Computed values

According to PET-OMAD-S+D3(BJ) (machine-learned potential), Li4NI (P4/nmm, no. 129) (remark: without LO-TO splitting) has a highest phonon wavenumber at q = 0 (without LO–TO splitting) of 727 1/cm.